Relaxed structures from a DFT study of these cases:
- tricarbonyl(1,3-cyclohexadiene)ruthenium adsorbed on a full inhibitor layer of acetic acid (bound by AcOH → C2H3O2* + ½ H2; 6.7 per nm²) on bare Cu(111)
- the reaction [C2H3O2]* + Ru(chd)(CO)3 → [C2H3O2]Ru(chd)(CO)2* + CO (Ru(chd)(CO)3 = tricarbonyl(1,3-cyclohexadiene)ruthenium) at a full inhibitor layer of acetic acid (bound by AcOH → C2H3O2* + ½ H2; 6.7 per nm²) on bare Cu(111)
- tricarbonyl(1,3-cyclohexadiene)ruthenium adsorbed on a full inhibitor layer of acetic acid (bound by AcOH → C2H3O2* + ½ H2; 6.7 per nm²), less one molecule per cell, on bare Cu(111)
- the reaction Ru(chd)(CO)3 → Ru(chd)(CO)2* + CO* (Ru(chd)(CO)3 = tricarbonyl(1,3-cyclohexadiene)ruthenium) at a full inhibitor layer of acetic acid (bound by AcOH → C2H3O2* + ½ H2; 6.7 per nm²), less one molecule per cell, on bare Cu(111)
- the reaction [C2H3O2]* + Ru(chd)(CO)3 → [C2H3O2]Ru(chd)(CO)2* + CO (Ru(chd)(CO)3 = tricarbonyl(1,3-cyclohexadiene)ruthenium) at a full inhibitor layer of acetic acid (bound by AcOH → C2H3O2* + ½ H2; 6.7 per nm²), less one molecule per cell, on bare Cu(111)

They can include metastable forms and reference structures, such as a clean host or a free molecule. Learned potentials proposed many of the starting structures, and made any amorphous part.

A slab (C29Cu108H38O23Ru), relaxed in r2SCAN+rVV10 with the first 54 atoms held:
199
Lattice="13.0813 0 0 -6.5407 11.3288 0 0 0 32.5" pbc="T T F"
Cu 2.907 0 6
Cu 7.267 0 6
Cu 11.628 0 6
Cu 0.727 1.259 6
Cu 5.087 1.259 6
Cu 9.448 1.259 6
Cu -1.454 2.518 6
Cu 2.907 2.518 6
Cu 7.267 2.518 6
Cu 0.727 3.776 6
Cu 5.087 3.776 6
Cu 9.448 3.776 6
Cu -1.454 5.035 6
Cu 2.907 5.035 6
Cu 7.267 5.035 6
Cu -3.634 6.294 6
Cu 0.727 6.294 6
Cu 5.087 6.294 6
Cu -1.454 7.553 6
Cu 2.907 7.553 6
Cu 7.267 7.553 6
Cu -3.634 8.811 6
Cu 0.727 8.811 6
Cu 5.087 8.811 6
Cu -5.814 10.07 6
Cu -1.453 10.07 6
Cu 2.907 10.07 6
Cu 1.454 0 8.056
Cu 5.814 0 8.056
Cu 10.174 0 8.056
Cu -0.727 1.259 8.056
Cu 3.634 1.259 8.056
Cu 7.994 1.259 8.056
Cu 1.454 2.518 8.056
Cu 5.814 2.518 8.056
Cu 10.174 2.518 8.056
Cu -0.727 3.776 8.056
Cu 3.634 3.776 8.056
Cu 7.994 3.776 8.056
Cu -2.907 5.035 8.056
Cu 1.454 5.035 8.056
Cu 5.814 5.035 8.056
Cu -0.727 6.294 8.056
Cu 3.634 6.294 8.056
Cu 7.994 6.294 8.056
Cu -2.907 7.553 8.056
Cu 1.454 7.553 8.056
Cu 5.814 7.553 8.056
Cu -5.087 8.811 8.056
Cu -0.727 8.811 8.056
Cu 3.634 8.811 8.056
Cu -2.907 10.07 8.056
Cu 1.454 10.07 8.056
Cu 5.814 10.07 8.056
Cu 6.515 1.243 10.07
Cu 10.904 1.243 10.133
Cu 4.342 2.49 10.141
Cu 8.734 2.503 10.082
Cu 2.158 3.734 10.086
Cu 6.543 3.743 10.081
Cu 10.896 3.756 10.147
Cu -0.02 5.001 10.123
Cu 4.362 5.014 10.077
Cu 8.694 5.008 10.087
Cu -2.183 6.273 10.072
Cu 2.158 6.284 10.087
Cu 6.519 6.284 10.125
Cu -0.006 7.536 10.055
Cu 4.35 7.536 10.133
Cu 8.694 7.56 10.084
Cu -2.207 8.806 10.132
Cu 2.196 8.799 10.079
Cu 6.534 8.795 10.147
Cu -0.026 10.048 10.055
Cu 4.361 10.061 10.148
Cu -2.203 11.313 10.128
Cu 2.196 11.311 10.091
Cu 2.168 1.245 10.156
Cu -0.003 2.489 10.169
Cu -4.382 10.051 10.164
Cu 6.538 11.311 10.183
Cu 2.898 5.026 12.015
Cu 9.438 6.269 12.008
Cu 0.722 8.812 12.021
Cu 0.708 11.28 12.018
Cu 9.426 1.249 12.125
Cu 7.281 2.437 12.066
Cu 5.119 3.746 12.095
Cu 9.408 3.802 12.148
Cu 7.246 4.984 12.125
Cu 0.708 6.293 12.105
Cu -1.441 7.537 12.07
Cu 2.849 7.515 12.14
Cu 5.06 8.777 12.146
Cu 11.583 -0.001 12.204
Cu 0.751 1.246 12.239
Cu 5.111 1.24 12.175
Cu 11.616 2.522 12.182
Cu 2.936 2.551 12.194
Cu 0.723 3.793 12.168
Cu -1.515 5.027 12.176
Cu 5.018 6.269 12.168
Cu 7.269 7.472 12.166
Cu -3.618 8.75 12.2
Cu -1.427 10.04 12.153
Cu 2.858 10.049 12.162
Cu 7.251 10.015 12.227
Cu -3.621 11.293 12.154
O 8.391 1.719 13.842
O 6.168 4.162 13.835
O -0.327 7.152 13.767
O 1.117 4.292 14.05
O -0.902 10.201 14.044
O 2.921 0.011 14.086
O 11.363 0.214 14.148
O 5.501 1.117 14.11
O 11.558 2.447 14.129
O 3.105 3.247 14.097
O 9.037 3.844 14.125
O 4.882 5.961 14.15
O 7.712 6.947 14.066
O 2.508 7.589 14.076
O -3.444 8.105 14.091
O 5.121 8.755 14.076
O 2.307 9.829 14.052
O 1.055 1.246 14.199
O -1.618 5.372 14.158
O 7.118 9.766 14.185
C 8.64 2.748 14.571
C 2.166 3.903 14.635
C 5.571 5.018 14.582
C -0.906 6.313 14.554
C 8.756 7.386 14.635
C 2.375 8.708 14.636
C -0.897 11.315 14.647
C 2.04 0.652 14.715
C 11.498 1.335 14.713
C 6.107 9.221 14.7
C 8.393 2.577 16.038
H 9.451 5.975 16.025
C -0.673 6.533 16.016
C 2.318 4.307 16.076
C 5.744 4.842 16.061
H 2.663 5.345 16.076
C 8.978 6.961 16.062
C 2.258 8.731 16.134
C -0.645 11.267 16.13
C 2.224 0.716 16.207
C 11.596 1.322 16.216
H 7.313 2.525 16.181
H 0.402 6.496 16.193
C 6.06 9.083 16.197
H 5.415 3.84 16.34
H 6.806 4.919 16.293
H -1.015 7.536 16.277
H 0.43 11.139 16.28
H 3.242 1.046 16.414
H 8.807 1.629 16.376
H 5.778 8.057 16.436
H 1.222 8.952 16.401
H 12.557 0.879 16.48
H 2.883 9.528 16.534
H 10.815 0.688 16.637
H 5.585 0.862 16.613
H 11.535 2.329 16.623
H 8.806 3.405 16.61
H 3.051 3.687 16.586
H 1.354 4.261 16.58
H 5.181 5.591 16.613
H -1.181 5.781 16.614
H 8.028 6.868 16.585
H -3.444 7.656 16.577
H 2.539 7.767 16.555
H 5.285 9.744 16.59
H -1.159 10.412 16.568
H -4.428 11.041 16.62
H 1.513 1.39 16.679
H 7.015 9.339 16.653
H 4.087 7.567 18.128
H 6.564 7.787 18.64
O 2.608 11.148 18.667
C 4.448 7.612 19.147
O 0.468 0.147 19.177
C 3.448 10.555 19.178
C 5.829 7.732 19.432
C 6.174 10.767 19.518
H 2.523 7.781 20.082
Ru 4.799 9.561 20.089
C 3.587 7.711 20.29
C 6.15 7.936 20.811
H 7.181 8.196 21.029
H 3.687 5.91 21.441
C 3.952 6.967 21.558
C 4.48 10.227 21.847
H 5.928 6.131 21.932
C 5.449 7.115 21.871
H 3.346 7.346 22.383
H 5.594 7.586 22.845
O 4.296 10.559 22.928

A slab (C29Cu108H38O23Ru), relaxed in r2SCAN+rVV10 with the first 54 atoms held:
199
Lattice="13.0813 0 0 -6.5407 11.3288 0 0 0 32.5" pbc="T T F"
Cu 2.907 0 6
Cu 7.267 0 6
Cu 11.628 0 6
Cu 0.727 1.259 6
Cu 5.087 1.259 6
Cu 9.448 1.259 6
Cu -1.454 2.518 6
Cu 2.907 2.518 6
Cu 7.267 2.518 6
Cu 0.727 3.776 6
Cu 5.087 3.776 6
Cu 9.448 3.776 6
Cu -1.454 5.035 6
Cu 2.907 5.035 6
Cu 7.267 5.035 6
Cu -3.634 6.294 6
Cu 0.727 6.294 6
Cu 5.087 6.294 6
Cu -1.454 7.553 6
Cu 2.907 7.553 6
Cu 7.267 7.553 6
Cu -3.634 8.811 6
Cu 0.727 8.811 6
Cu 5.087 8.811 6
Cu -5.814 10.07 6
Cu -1.453 10.07 6
Cu 2.907 10.07 6
Cu 1.454 0 8.056
Cu 5.814 0 8.056
Cu 10.174 0 8.056
Cu -0.727 1.259 8.056
Cu 3.634 1.259 8.056
Cu 7.994 1.259 8.056
Cu 1.454 2.518 8.056
Cu 5.814 2.518 8.056
Cu 10.174 2.518 8.056
Cu -0.727 3.776 8.056
Cu 3.634 3.776 8.056
Cu 7.994 3.776 8.056
Cu -2.907 5.035 8.056
Cu 1.454 5.035 8.056
Cu 5.814 5.035 8.056
Cu -0.727 6.294 8.056
Cu 3.634 6.294 8.056
Cu 7.994 6.294 8.056
Cu -2.907 7.553 8.056
Cu 1.454 7.553 8.056
Cu 5.814 7.553 8.056
Cu -5.087 8.811 8.056
Cu -0.727 8.811 8.056
Cu 3.634 8.811 8.056
Cu -2.907 10.07 8.056
Cu 1.454 10.07 8.056
Cu 5.814 10.07 8.056
Cu 6.51 1.245 10.066
Cu 10.903 1.244 10.13
Cu 4.34 2.491 10.143
Cu 8.734 2.505 10.081
Cu 2.155 3.731 10.083
Cu 6.542 3.747 10.079
Cu 10.894 3.76 10.145
Cu -0.021 5.005 10.122
Cu 4.364 5.012 10.075
Cu 8.697 5.01 10.087
Cu -2.179 6.279 10.073
Cu 2.156 6.277 10.083
Cu 6.523 6.285 10.123
Cu 0.003 7.55 10.074
Cu 4.352 7.535 10.128
Cu 8.696 7.56 10.084
Cu -2.207 8.807 10.132
Cu 2.191 8.79 10.08
Cu -0.025 10.044 10.067
Cu 4.365 10.06 10.137
Cu -2.206 11.312 10.131
Cu 2.193 11.314 10.082
Cu 2.167 1.244 10.157
Cu -0.005 2.49 10.165
Cu 6.536 8.794 10.151
Cu -4.385 10.051 10.17
Cu 6.538 11.311 10.184
Cu 2.903 5.012 12.009
Cu 9.441 6.271 12.01
Cu 0.705 11.306 12.009
Cu 9.421 1.249 12.123
Cu 7.277 2.445 12.059
Cu 5.121 3.743 12.098
Cu 7.25 4.983 12.124
Cu 0.71 6.294 12.108
Cu -1.433 7.546 12.075
Cu 2.863 7.483 12.126
Cu 0.745 8.837 12.076
Cu 5.053 8.774 12.147
Cu 2.883 10.049 12.122
Cu 0.739 1.245 12.236
Cu 5.106 1.239 12.177
Cu 2.931 2.546 12.197
Cu 11.612 2.523 12.173
Cu 0.72 3.792 12.164
Cu 9.407 3.8 12.152
Cu -1.515 5.031 12.173
Cu 5.03 6.261 12.156
Cu 7.268 7.472 12.168
Cu -3.623 8.751 12.199
Cu -1.432 10.045 12.153
Cu 7.24 10.014 12.241
Cu -3.633 11.294 12.162
Cu 5.035 11.328 12.203
O 6.158 4.147 13.849
O -0.324 7.143 13.776
O 8.404 1.694 13.854
O 1.948 9.628 13.875
O 1.101 4.292 14.048
O 2.885 0.023 14.097
O 11.286 0.224 14.147
O 5.494 1.098 14.11
O 11.545 2.451 14.116
O 3.089 3.246 14.102
O 9.02 3.83 14.125
O 4.9 5.972 14.132
O 7.698 6.96 14.07
O 2.53 7.475 14.093
O -3.459 8.119 14.09
O 5.056 8.787 14.083
O -1.015 10.177 14.065
O 1.014 1.251 14.201
O -1.633 5.373 14.152
O 7.068 9.769 14.205
C 8.62 2.735 14.573
C 2.154 3.912 14.632
C 5.573 5.024 14.58
C -0.917 6.308 14.557
C 8.742 7.402 14.638
C 2.233 8.591 14.57
C 2 0.664 14.72
C 11.45 1.346 14.706
C 6.045 9.243 14.714
C -0.963 11.292 14.656
C 8.326 2.584 16.035
H 2.665 5.385 16.035
H 9.397 5.98 16.035
C -0.697 6.526 16.02
H 7.241 2.53 16.137
C 2.318 4.347 16.063
C 5.732 4.879 16.064
C 8.964 6.984 16.065
C 2.17 8.762 16.057
C -0.724 11.251 16.143
C 2.184 0.743 16.212
C 11.541 1.344 16.208
H 0.375 6.488 16.212
C 5.984 9.108 16.214
H 6.791 4.974 16.306
H -1.038 7.529 16.28
H 1.132 8.938 16.348
H 2.746 9.646 16.331
H 0.351 11.134 16.302
H 3.188 1.118 16.412
H 8.732 1.645 16.404
H 5.409 3.882 16.365
H 12.493 0.885 16.477
H 5.789 8.061 16.451
H 10.75 0.732 16.638
H 5.498 0.848 16.617
H 11.5 2.357 16.603
H 8.714 3.423 16.608
H 3.054 3.738 16.582
H 1.358 4.316 16.577
H 5.156 5.638 16.588
H -1.212 5.779 16.617
H 8.017 6.935 16.601
H -3.427 7.658 16.566
H 2.551 7.881 16.57
H 5.147 9.701 16.587
H -1.235 10.395 16.583
H -4.42 11.065 16.63
H 1.449 1.393 16.679
H 6.908 9.437 16.684
H 4.234 7.777 18.111
H 2.921 5.707 18.528
O 2.687 11.211 18.573
H 4.562 5.389 19.041
O 0.117 7.348 19.053
C 4.003 7.452 19.12
C 2.65 10.264 19.219
C 3.67 5.983 19.272
C 1.013 7.89 19.518
H 5.435 8.902 19.993
C 4.69 8.137 20.173
Ru 2.563 8.684 20.294
H 2.174 5.226 20.658
C 3.169 5.674 20.69
H 3.821 4.938 21.176
C 3.124 6.928 21.536
C 4.217 7.856 21.477
C 1.729 9.628 21.733
H 4.589 8.393 22.34
H 2.642 6.819 22.503
O 1.228 10.152 22.62

A slab (C29Cu108H38O23Ru), relaxed in r2SCAN+rVV10 with the first 54 atoms held:
199
Lattice="13.0813 0 0 -6.5407 11.3288 0 0 0 32.5" pbc="T T F"
Cu 2.907 0 6
Cu 7.267 0 6
Cu 11.628 0 6
Cu 0.727 1.259 6
Cu 5.087 1.259 6
Cu 9.448 1.259 6
Cu -1.454 2.518 6
Cu 2.907 2.518 6
Cu 7.267 2.518 6
Cu 0.727 3.776 6
Cu 5.087 3.776 6
Cu 9.448 3.776 6
Cu -1.454 5.035 6
Cu 2.907 5.035 6
Cu 7.267 5.035 6
Cu -3.634 6.294 6
Cu 0.727 6.294 6
Cu 5.087 6.294 6
Cu -1.454 7.553 6
Cu 2.907 7.553 6
Cu 7.267 7.553 6
Cu -3.634 8.811 6
Cu 0.727 8.811 6
Cu 5.087 8.811 6
Cu -5.814 10.07 6
Cu -1.453 10.07 6
Cu 2.907 10.07 6
Cu 1.454 0 8.056
Cu 5.814 0 8.056
Cu 10.174 0 8.056
Cu -0.727 1.259 8.056
Cu 3.634 1.259 8.056
Cu 7.994 1.259 8.056
Cu 1.454 2.518 8.056
Cu 5.814 2.518 8.056
Cu 10.174 2.518 8.056
Cu -0.727 3.776 8.056
Cu 3.634 3.776 8.056
Cu 7.994 3.776 8.056
Cu -2.907 5.035 8.056
Cu 1.454 5.035 8.056
Cu 5.814 5.035 8.056
Cu -0.727 6.294 8.056
Cu 3.634 6.294 8.056
Cu 7.994 6.294 8.056
Cu -2.907 7.553 8.056
Cu 1.454 7.553 8.056
Cu 5.814 7.553 8.056
Cu -5.087 8.811 8.056
Cu -0.727 8.811 8.056
Cu 3.634 8.811 8.056
Cu -2.907 10.07 8.056
Cu 1.454 10.07 8.056
Cu 5.814 10.07 8.056
Cu 6.513 1.241 10.069
Cu 10.905 1.237 10.13
Cu 4.343 2.49 10.146
Cu 8.736 2.505 10.079
Cu 2.162 3.735 10.086
Cu 6.541 3.746 10.079
Cu 10.892 3.761 10.14
Cu -0.02 5 10.119
Cu 4.363 5.014 10.077
Cu 8.692 5.007 10.09
Cu -2.184 6.273 10.069
Cu 2.161 6.288 10.09
Cu 6.518 6.285 10.124
Cu -0.005 7.538 10.052
Cu 4.349 7.541 10.14
Cu 8.691 7.561 10.083
Cu -2.211 8.808 10.124
Cu 2.196 8.8 10.084
Cu -0.025 10.048 10.057
Cu -2.204 11.314 10.128
Cu 2.192 11.312 10.088
Cu 2.168 1.246 10.159
Cu 0.004 2.489 10.154
Cu 6.53 8.796 10.151
Cu -4.386 10.053 10.168
Cu 4.362 10.066 10.159
Cu 6.536 11.313 10.195
Cu 2.901 5.029 12.015
Cu 9.436 6.267 12.007
Cu 0.723 8.812 12.029
Cu 0.706 11.281 12.022
Cu 9.432 1.253 12.113
Cu 7.279 2.441 12.052
Cu -1.457 2.522 12.137
Cu 5.12 3.745 12.098
Cu 7.245 4.984 12.128
Cu 0.711 6.289 12.094
Cu -1.448 7.538 12.053
Cu -1.429 10.036 12.142
Cu 11.583 0.005 12.245
Cu 0.756 1.248 12.247
Cu 5.115 1.236 12.181
Cu 2.94 2.548 12.205
Cu 0.729 3.79 12.159
Cu 9.41 3.802 12.161
Cu -1.515 5.029 12.179
Cu 5.016 6.272 12.165
Cu 2.845 7.521 12.161
Cu 7.264 7.474 12.165
Cu -3.624 8.751 12.199
Cu 5.055 8.784 12.161
Cu 7.245 10.015 12.233
Cu 2.856 10.057 12.158
Cu -3.62 11.297 12.157
O -0.303 7.158 13.724
O 8.366 1.703 13.81
O 6.16 4.163 13.843
O 1.117 4.28 14.039
O -0.941 10.157 14.041
O 5.493 1.074 14.119
O 11.593 2.51 14.06
O 3.1 3.224 14.113
O 4.87 5.964 14.14
O 7.708 6.935 14.058
O 2.506 7.634 14.102
O -3.444 8.086 14.086
O 5.107 8.774 14.097
O 2.319 9.874 14.05
O -3.629 11.31 14.092
O 11.368 0.283 14.211
O 1.047 1.217 14.214
O 9.035 3.81 14.155
O -1.605 5.399 14.167
O 7.118 9.75 14.191
C -0.891 6.349 14.537
C 8.592 2.719 14.564
C 2.165 3.897 14.633
C 5.556 5.021 14.583
C 8.761 7.357 14.626
C 1.993 0.561 14.728
C 11.499 1.433 14.707
C 2.408 8.762 14.652
C 6.105 9.217 14.718
C -0.957 11.265 14.653
C 8.256 2.521 16.011
H 2.632 5.391 16.035
H 9.422 5.883 15.955
C -0.661 6.628 15.986
C 8.999 6.89 16.036
H 7.173 2.401 16.074
C 2.314 4.345 16.06
C 5.711 4.853 16.064
C -0.803 11.201 16.149
C 2.061 0.488 16.23
C 11.555 1.581 16.205
H 0.409 6.546 16.181
H -0.957 7.659 16.19
C 2.352 8.809 16.155
C 6.072 9.091 16.217
H 5.405 3.844 16.342
H 6.768 4.959 16.309
H 8.708 1.594 16.365
H 0.265 11.141 16.373
H -0.475 1.7 16.476
H 11.035 2.491 16.5
H 5.623 8.137 16.492
H 1.304 8.844 16.462
H 2.841 9.714 16.512
H -1.284 10.304 16.537
H -3.754 11.068 16.542
H 1.08 0.247 16.634
H 5.328 0.763 16.62
H 2.36 1.465 16.617
H 8.579 3.365 16.616
H 3.062 3.763 16.592
H 1.351 4.296 16.567
H 5.123 5.591 16.605
H -1.213 5.939 16.618
H 8.059 6.829 16.581
H -3.379 7.539 16.552
H 2.817 7.924 16.586
H 7.068 9.19 16.644
H 5.435 9.887 16.61
H 11.144 0.713 16.718
H -0.514 4.053 17.896
H -2.819 4.955 18.046
H 10.2 3.295 18.599
O 2.552 6.164 18.736
C 10.591 4.289 18.848
O -1.727 8.109 18.832
C -0.977 4.229 18.861
C 1.537 6.038 19.257
C -1.098 7.281 19.316
H 0.582 3.056 19.921
C -0.311 3.665 19.996
H 9.463 5.676 20.087
Ru -0.147 5.852 20.148
C 10.043 4.758 20.204
H 9.356 4.01 20.619
C -1.915 4.997 21.19
C -0.818 4.076 21.251
C 0.495 6.799 21.679
H -2.213 5.448 22.132
H -0.329 3.798 22.177
O 0.842 7.359 22.617

A slab (C29Cu108H38O23Ru), relaxed in r2SCAN+rVV10 with the first 54 atoms held:
199
Lattice="13.0813 0 0 -6.5407 11.3288 0 0 0 32.5" pbc="T T F"
Cu 2.907 0 6
Cu 7.267 0 6
Cu 11.628 0 6
Cu 0.727 1.259 6
Cu 5.087 1.259 6
Cu 9.448 1.259 6
Cu -1.454 2.518 6
Cu 2.907 2.518 6
Cu 7.267 2.518 6
Cu 0.727 3.776 6
Cu 5.087 3.776 6
Cu 9.448 3.776 6
Cu -1.454 5.035 6
Cu 2.907 5.035 6
Cu 7.267 5.035 6
Cu -3.634 6.294 6
Cu 0.727 6.294 6
Cu 5.087 6.294 6
Cu -1.454 7.553 6
Cu 2.907 7.553 6
Cu 7.267 7.553 6
Cu -3.634 8.811 6
Cu 0.727 8.811 6
Cu 5.087 8.811 6
Cu -5.814 10.07 6
Cu -1.453 10.07 6
Cu 2.907 10.07 6
Cu 1.454 0 8.056
Cu 5.814 0 8.056
Cu 10.174 0 8.056
Cu -0.727 1.259 8.056
Cu 3.634 1.259 8.056
Cu 7.994 1.259 8.056
Cu 1.454 2.518 8.056
Cu 5.814 2.518 8.056
Cu 10.174 2.518 8.056
Cu -0.727 3.776 8.056
Cu 3.634 3.776 8.056
Cu 7.994 3.776 8.056
Cu -2.907 5.035 8.056
Cu 1.454 5.035 8.056
Cu 5.814 5.035 8.056
Cu -0.727 6.294 8.056
Cu 3.634 6.294 8.056
Cu 7.994 6.294 8.056
Cu -2.907 7.553 8.056
Cu 1.454 7.553 8.056
Cu 5.814 7.553 8.056
Cu -5.087 8.811 8.056
Cu -0.727 8.811 8.056
Cu 3.634 8.811 8.056
Cu -2.907 10.07 8.056
Cu 1.454 10.07 8.056
Cu 5.814 10.07 8.056
Cu 2.154 1.225 10.095
Cu 10.893 1.233 10.143
Cu 6.541 1.272 10.074
Cu 4.364 2.501 10.103
Cu 8.724 2.483 10.07
Cu 2.141 3.763 10.091
Cu 6.535 3.794 10.075
Cu 10.891 3.756 10.12
Cu -0.035 5.012 10.128
Cu 4.338 5.023 10.097
Cu 8.686 5.022 10.071
Cu -2.217 6.276 10.101
Cu 2.165 6.271 10.138
Cu 6.535 6.272 10.108
Cu -0.002 7.531 10.058
Cu 8.702 7.549 10.079
Cu -2.185 8.801 10.105
Cu 2.209 8.784 10.088
Cu 6.534 8.797 10.144
Cu -4.38 10.051 10.147
Cu -0.004 10.068 10.066
Cu -2.188 11.304 10.105
Cu 2.191 11.302 10.124
Cu -0.004 2.492 10.164
Cu 4.363 7.526 10.164
Cu 4.364 10.054 10.173
Cu 6.533 11.31 10.189
Cu 2.91 2.498 12.043
Cu 7.249 2.569 12.037
Cu 9.395 3.777 12.043
Cu 0.74 8.818 12.012
Cu 7.246 0.023 12.064
Cu 5.095 1.259 12.123
Cu 11.594 2.522 12.146
Cu 5.082 3.707 12.086
Cu 2.89 4.977 12.134
Cu 5.106 6.246 12.14
Cu 9.363 6.248 12.067
Cu 0.688 6.295 12.126
Cu -1.433 7.53 12.068
Cu 7.262 7.499 12.111
Cu -3.587 8.776 12.132
Cu -1.412 10.014 12.137
Cu -3.594 11.307 12.123
Cu 11.607 -0.001 12.223
Cu 9.396 1.223 12.183
Cu 0.773 1.261 12.231
Cu 0.681 3.805 12.19
Cu -1.576 5.027 12.165
Cu 2.883 7.492 12.183
Cu 5.091 8.753 12.196
Cu 2.867 10.033 12.185
Cu 7.281 10.025 12.228
O 8.162 3.494 13.625
O 5.605 4.884 13.606
O 6.143 0.808 13.825
O 8.169 6.731 13.8
O -0.369 7.058 13.819
O 3.121 0.185 14.051
O 11.556 2.527 14.083
O 0.729 4.252 14.144
O 2.935 4.6 14.082
O 2.62 7.579 14.148
O -3.387 8.352 14.075
O 2.359 9.811 14.095
O -0.963 9.988 14.106
O 11.581 0.287 14.175
O 1.229 1.382 14.188
O 8.956 1.48 14.194
O -1.894 5.455 14.15
O 5.226 8.754 14.154
O 7.213 9.79 14.21
C 8.6 2.637 14.485
C -4.164 7.484 14.526
C -0.597 11.097 14.546
C -1.089 6.313 14.574
C 2.222 0.793 14.692
C 11.603 1.431 14.701
C 1.844 4.421 14.694
C 2.456 8.704 14.694
C 6.178 9.326 14.755
C 5.412 4.769 14.851
H 4.362 6.57 15.196
O 5.447 3.633 15.424
H 6.092 6.648 15.462
C 5.211 6.028 15.62
C 8.72 3.151 15.885
H 9.673 3.688 15.933
C -0.936 6.554 16.046
C 8.86 7.26 16.005
C -0.295 11.259 16.005
H 7.333 0.002 16.099
H 7.921 3.857 16.089
C 2.413 0.825 16.182
C 11.683 1.498 16.204
C 1.917 4.416 16.198
H 9.192 6.244 16.219
C 2.321 8.732 16.196
H 0.121 6.492 16.3
H -1.266 7.574 16.257
C 6.038 9.442 16.252
H 5.816 0.869 16.365
H 3.384 1.281 16.393
H 7.832 7.335 16.355
H 1.261 8.627 16.441
H 5.193 10.101 16.445
H -0.52 0.947 16.537
H -1.336 2.531 16.539
H 2.707 3.728 16.511
H 2.202 5.414 16.542
H -3.602 7.982 16.531
H 10.801 1.017 16.631
H 8.732 2.338 16.61
H 0.971 4.119 16.645
H -1.508 5.84 16.633
H 2.866 7.904 16.648
H 2.673 9.683 16.59
H -0.666 10.414 16.582
H -4.085 11.128 16.552
H 1.635 1.385 16.693
H 5.06 5.845 16.685
H 5.799 8.473 16.692
H 6.937 9.852 16.708
Cu 5.125 3.324 17.227
O 7.491 5.345 18.128
H 7.487 1.219 18.316
C 6.832 4.517 18.584
H 5.328 0.024 18.737
C 4.173 2.672 18.743
O 3.132 2.171 18.924
C 6.952 1.309 19.256
C 6.002 0.18 19.581
Ru 5.849 3.264 19.685
H 0.041 10.582 19.681
H 8.58 2.475 20.163
C 7.591 2.049 20.285
C 5.001 4.691 20.597
H 4.136 0.317 20.682
C 5.202 0.465 20.859
O 4.489 5.518 21.206
C 5.442 1.878 21.343
C 6.79 2.368 21.414
H -1.054 11.095 21.654
H 4.767 2.221 22.122
H 7.166 2.994 22.213
